Simulation summary

| crystal | symmetry | observed | theory | formation energy [eV per atom] |
|---|---|---|---|---|
| Ca3Zn4Ge4 | Immm | - | DFT-r2SCAN | -0.51 |
| CuAlTeSe | Cc | - | DFT-r2SCAN | -0.57 |
| C36H20Fe4O12P2S2 | P-1 | - | r²SCAN+rVV10 | -0.27 |
| ordered NaI0.2Cl0.8 | I4/m | - | r²SCAN+rVV10 | -1.98 |
| Ir3AuBi8 | R-3 | - | r²SCAN+rVV10 | 0.01 |
| TiP2S6 | R3 | - | r²SCAN+rVV10 | -0.68 |
| Rb2Au2ZrTe4 | C222 | - | r²SCAN+rVV10 | -0.86 |
| PdPtAl | P63/mmc | - | DFT-r2SCAN | -0.81 |
| KAgCu2Cl4 | I222 | - | r²SCAN+rVV10 | -1.03 |
| Y5Zn | P4/mmm | - | DFT-r2SCAN | -0.09 |
| CsLiRuCl6 | P312 | - | r²SCAN+rVV10 | -1.44 |
| Cu3InTiS4 | P21/m | - | DFT-r2SCAN | -0.69 |
| KTbSiS4 | P21 | - | r²SCAN+rVV10 | -1.66 |
| Mg2Ni | I4/mcm | Mg2Ni (hexagonal, P6222): formation enthalpy -12.4 kcal/mol, or -0.179 eV/atom (298 K) | DFT-r2SCAN | -0.12 |
| Sr2Ag2Sn | P4/mbm | - | DFT-r2SCAN | -0.39 |
| Ca5Au2Ga | I4/mcm | - | DFT-r2SCAN | -0.63 |